First-principles data

We ran HSE06 hybrid DFT on ZrSi₂CGe₂ in Imm2 (+3% isotropic strain within the (100) plane) and found that its calculated bandgap is 0.00 eV.
We ran r²SCAN+D4 on Cd2Zn3S2Se3 in Imm2 (+0.5% biaxial strain in the (001) plane) and found that its volume is 23.5 Å^3/atom.
When In₂ZnS₂TeSe in P1 is calculated with SCAN+rVV10, the volume is 26.8 Å^3/atom.
We ran DD-RSH-CAM on TaLuYAsO₈ in I4̄m2 and found that its calculated bandgap is 7.70 eV.
When Sn₂RbCsO₃ in R3̄m (-0.8% isotropic strain within the (101̄0) plane) is calculated with DFT (PBEsol), the volume is 24.1 Å^3/atom.
When SnNi₃ in I4/mmm (-3% isotropic strain within the (110) plane) is calculated with HSE06 hybrid DFT, the lowest zone-center optical phonon frequency (negative if imaginary) is 169.7 cm-1.
When GaTi₆Sb in Pm3̄ is calculated with LAK, the E_form is -0.30 eV atom⁻¹.
We ran DFT (PBEsol) on AgCaSbO4 in I-4 and found that its volume is 19.2 Å^3/atom.